First-principles data

1. α-Al2O3 (0001) (hydroxylated, bridging OH: 15.3 nm⁻²), O atom (in a molecule with no bond to the surface; bonded to C; accepting 2 H bonds from O) of intact adsorbed benzaldehyde, 0.73 nm⁻² coverage: r²SCAN+rVV10 bond length O-C 1.22 Å, shortest hydrogen-bond length from H to its acceptor (accepted from O) 1.93 Å, height above the adsorbate-free surface's top heavy atom 2.5 Å
2. bare monoclinic ZrO2(-111), O atom (bonded to C, and to Zr of the surface) of intact adsorbed acetone, coverage 0.75 per nm²: r²SCAN+rVV10 (remark: a bond of the surface opens) bond length O-C 1.38 Å, bond length O-Zr (to the surface) 1.98 Å, height above the adsorbate-free surface's top heavy atom 0.7 Å
3. a-InGaZnO4 (6.9 OH/nm²), O atom (in C6H15O3Ti; bonded to C and Ti, and to Ga of the surface) of the adsorbed product of the step O-Ti(OiPr)3* + H2O → O-Ti(OH)(OiPr)2* + iPrOH (earlier: Ti(OiPr)4 binds at O-H and loses OiPr as iPrOH), 0.86 nm⁻² coverage: r²SCAN+rVV10 (remark: one small patch, and a learned potential made the glass; the surface is metastable, as it has a lower form; the product may have lower forms) bond length O-C 1.43 Å, bond length O-Ti 2.06 Å, bond length O-Ga (to the surface) 1.93 Å, height above the adsorbate-free surface's top heavy atom 0.6 Å
4. hydroxylated (001) surface of monoclinic HfO2 with 7.6 bridging OH groups per nm², O atom (in C5HF6O2; bonded to C; accepting 2 H bonds from O) of reacted hexafluoroacetylacetone (enol) (split into C5HF6O2 (on Hf) and H (on O)), 0.95 nm⁻² coverage: r²SCAN+rVV10 (remark: other products may be lower) bond length O-C 1.24 Å, shortest hydrogen-bond length from H to its acceptor (accepted from O) 1.66 Å, height above the adsorbate-free surface's top heavy atom 2.1 Å
5. clean (110) surface of molybdenum, O atom (bonded to C and Ti) of intact adsorbed Ti(OiPr)4, 0.65 nm⁻² coverage: r²SCAN+rVV10 bond length O-C 1.41 Å, bond length O-Ti 1.82 Å, height above the adsorbate-free surface's top heavy atom 4.3 Å
6. bare θ-TaN(0001), ending in Ta, O atom (in C6MoO6; bonded to C, and to 2 Ta of the surface; one of 2 alike) of reacted Mo(CO)6 (split into C5MoO5 (on Ta) and CO (on Ta)), coverage 1.12 per nm²: r²SCAN+rVV10 (remark: the surface is metastable, as it has a lower form; other products may be lower) bond length O-C 1.31 Å, shortest bond length O-Ta (to the surface) 2.27 Å, longest bond length O-Ta (to the surface) 2.30 Å, height above the adsorbate-free surface's top heavy atom 1.8 Å
7. NH-terminated TiN(111) (1 ML of NH on the sites of the next N layer), O atom (bonded to C) of intact adsorbed CO, 1.08 nm⁻² coverage: r²SCAN+rVV10 (remark: an idealized termination; a bond of the surface opens) bond length O-C 1.17 Å, height above the adsorbate-free surface's top heavy atom 2.5 Å
8. clean (111) surface of platinum, O atom (bonded to C, and to Pt of the surface) of intact adsorbed acetic acid, 0.94 nm⁻² coverage: r²SCAN+rVV10 bond length O-C 1.24 Å, bond length O-Pt (to the surface) 2.16 Å, height above the adsorbate-free surface's top heavy atom 2.2 Å
9. α-cristobalite SiO2(101) with 4.9 single silanols per nm², O atom (in C8H24GeO2SbSi2; bonded to C and Ge; accepting an H bond from O; one of 2 alike) of the adsorbed product of the step O-Ge(OMe)3* + Sb(SiMe3)3 → O-Ge(OMe)2(Sb(SiMe3)2)* + SiMe3(OMe) (earlier: Ge(OMe)4 binds at O-H and loses OMe as MeOH), coverage 0.61 per nm²: r²SCAN+rVV10 (remark: the product may have lower forms) bond length O-C 1.43 Å, bond length O-Ge 1.80 Å, hydrogen-bond length from H to its acceptor (accepted from O) 1.79 Å, height above the adsorbate-free surface's top heavy atom 1.2 Å
10. 4H-SiC(000-1), with one H on each top C atom, O atom (bonded to C and Si of the surface) of adsorbed atomic O, coverage 1.02 per nm²: r²SCAN+rVV10 (remark: at best metastable, as a reacted form is lower; a bond of the surface opens) bond length O-C (to the surface) 1.40 Å, bond length O-Si (to the surface) 1.65 Å, height above the adsorbate-free surface's top heavy atom 0.7 Å
11. clean wurtzite ZnO(10-10), O atom (in CH3O; bonded to C, and to 2 Zn of the surface) of the adsorbed product of the step MeOH → OMe* + H* (MeOH dissociates at a bond to H), 0.75 nm⁻² coverage: r²SCAN+rVV10 (remark: the product may have lower forms) bond length O-C 1.42 Å, shortest bond length O-Zn (to the surface) 1.95 Å, longest bond length O-Zn (to the surface) 2.04 Å, height above the adsorbate-free surface's top heavy atom 1.4 Å